{"formula": "InGaZnO4 quenched into the amorphous state at 270 K ps⁻¹", "case": "Zn atom (neighbours O at 1.88, 1.94 and 2.11 Å; H at 1.67 Å; nearest metal In at 2.98 Å; 1.67 Å from the defect) at interstitial H (charge -1; as H on metal; nearest metals Zn at 1.7 Å, In at 1.8 Å, Ga at 3.0 Å, Zn at 3.0 Å and Ga at 3.5 Å)", "xc": "r2SCAN ΔSCF", "remark": "not checked against measurements; a learned potential made the glass; usually not the lowest form at this charge; without the cell's charged background, about 0.2 eV higher per unit of positive charge", "Zn 2p core-level binding energy shift relative to the Zn average in the defect-free film [eV]": -0.12}